Within rev-vdW-DF2, a bilayer of MoSSe (S-Mo-Se from the bottom) on MoSSe (Se-Mo-S from the bottom) sliding from AbA BcB to AbA CaC stacking (at +4% biaxial strain, sites lettered from the bottom, anions in capitals) (remark: not checked against measurements) is found to have a strained lattice constant a (fixed at the isolated layer's value at this strain) of 3.357 Å, a change in the potential step ΔV = V(vacuum above) − V(vacuum below) of 170.0 mV, a switchable 2D polarization (half the absolute change in out-of-plane dipole moment per unit area) of 0.753 pC/m, a monolayer C11^2D of 93.6 N/m and a monolayer C12^2D of 22.1 N/m.
a 6-layer stack of MoS2 in AbA CaC AbA CaC AbA BcB stacking (sites lettered from the bottom, anions in capitals) was studied in r2SCAN+rVV10, where its lattice parameter fixed to that of the isolated monolayer equals 3.171 Å, its Δφ (electrostatic potential in vacuum, above minus below) equals -56.0 mV and its perpendicular 2D polarization P_⊥ (positive from bottom to top) equals -0.496 pC/m.
Within r2SCAN+rVV10, 6-layer WSe2 in the AbA–BcB–CaC–AbA–CaC–BcB stacking order (bottom to top) (sites lettered from the bottom, anions in capitals) is found to have a lattice parameter fixed to that of the isolated monolayer of 3.303 Å, a Δφ (electrostatic potential in vacuum, above minus below) of -49.2 mV and a perpendicular 2D polarization P_⊥ (positive from bottom to top) of -0.436 pC/m.
a bilayer of PtSSe (Se-Pt-S from the bottom) on GaS sliding from AbbA BcA to AbbA CaB stacking (sites lettered from the bottom, anions in capitals, strained to a common lattice) was studied in LDA (remark: not checked against measurements), where its a equals 3.562 Å, its change in the potential step ΔV = V(vacuum above) − V(vacuum below) equals 122.7 mV, its switchable 2D polarization (half the absolute change in out-of-plane dipole moment per unit area) equals 0.543 pC/m, its interlayer slip barrier from AbbA CaB stacking equals 21.40 meV per unit cell, its sliding barrier per area (out of AbbA CaB stacking) equals 1.947 meV/Å² and its energy barrier for interlayer sliding away from AbbA BcA stacking equals 12.14 meV per unit cell.
a bilayer of H-MoSeTe (Te-Mo-Se from the bottom) on H-MoSeTe (Se-Mo-Te from the bottom) sliding from AbA BcB to AbA CaC stacking (sites lettered from the bottom, anions in capitals) was studied in optB86b-vdW (remark: not checked against measurements), where its lattice parameter fixed to that of the isolated monolayer equals 3.405 Å, its change in the potential step ΔV = V(vacuum above) − V(vacuum below) equals 63.0 mV, its switchable 2D polarization (half the absolute change in out-of-plane dipole moment per unit area) equals 0.279 pC/m, its monolayer C11^2D equals 102.0 N/m and its monolayer C12^2D equals 21.4 N/m.
an antiparallel bilayer of GaSe-type AlS sliding from AbbA BaaB to AbbA CbbC stacking (sites lettered from the bottom, anions in capitals) was studied in rev-vdW-DF2 (remark: not checked against measurements), where its lattice parameter fixed to that of the isolated monolayer equals 3.566 Å and its peak interlayer shear stress (out of AbbA BaaB stacking) equals 267 MPa.
Within optB86b-vdW, a bilayer of BiTeBr (Te-Bi-Br from the bottom) sliding from AbC AcB to AbC BaC stacking (sites lettered from the bottom, anions in capitals) (remark: not checked against measurements) is found to have a lattice parameter fixed to that of the isolated monolayer of 4.265 Å, a change in the potential step ΔV = V(vacuum above) − V(vacuum below) of -16.3 mV and a switchable 2D polarization (half the absolute change in out-of-plane dipole moment per unit area) of 0.072 pC/m.
Within optB86b-vdW, a bilayer of GaSe-type Ga2SSe (S-Ga-Ga-Se from the bottom) on GaSe sliding from AbbA BccB to AbbA CaaC stacking (sites lettered from the bottom, anions in capitals, strained to a common lattice) (remark: not checked against measurements) is found to have an a of 3.727 Å, a change in the potential step ΔV = V(vacuum above) − V(vacuum below) of 29.3 mV and a switchable 2D polarization (half the absolute change in out-of-plane dipole moment per unit area) of 0.130 pC/m.